* the first intermediate in the aqueous cleavage of the Zr-O bond of Zr(OH)3-OZr(OH)3 (a cluster model of ZrO2) by HF2⁻, 3 further explicit waters, etchant at 1 mol/L, a path on which the metal first binds the new group; at this point: with the bond whole and a new group other than water on the metal: ωB97M-V/SMD//B3LYP-D4 WBI(Zr–O_leaving) 0.46
* intermediate state in Zr-O bond cleavage by HCl(aq) in ZrO₂ modeled as the cluster Zr(OH)F₂-OZr(OH)₃, 3 further explicit waters, etchant at 1 mol/L, its parts already together, a path on which the metal first binds the new group; at this point: with the bond whole and a new group other than water on the metal: ωB97M-V/SMD//B3LYP-D4 WBI(Zr–O_leaving) 0.48, IAO-derived charge of the zirconium center 1.75 e, IAO charge on the leaving O -0.82 e, Zr–Cl Wiberg index for the newly created bond 0.61
* first transition state for Zr-O bond cleavage by F⁻ in the ZrO₂ cluster model Zr(OH)₃-OZr(OH)₃ in water, 6 further explicit waters, etchant at 1 mol/L, a path on which the metal first binds the new group; at this point: Zr-F forms: ωB97M-V/SMD//B3LYP-D4 WBI(Zr–O_leaving) 0.49, IAO-derived charge of the zirconium center 1.74 e, IAO charge on the leaving O -0.84 e, Zr-F WBO (bond being formed) 0.12
* Zr(OH)₃-OZr(OH)₃ cluster model of ZrO₂ at the second transition state of Zr–O cleavage by F⁻(aq), 1 further explicit water, etchant at 1 mol/L, a path on which the metal first binds the new group; at this point: H transfer: ωB97M-V/SMD//B3LYP-D4 WBI(Zr–O_leaving) 0.68, IAO-derived charge of the zirconium center 1.79 e, IAO charge on the leaving O -0.88 e
* third intermediate in the aqueous cleavage of the Zr-O bond of Zr(OH)3-OZr(OH)3 (a cluster model of ZrO2) by two HF, 3 further explicit waters, etchant at 1 mol/L, its parts already together, a path on which the metal first binds the new group; at this point: with the bond whole and a new group other than water on the metal: ωB97M-V/SMD//B3LYP-D4 WBI(Zr–O_leaving) 0.46, IAO charge on the leaving O -0.82 e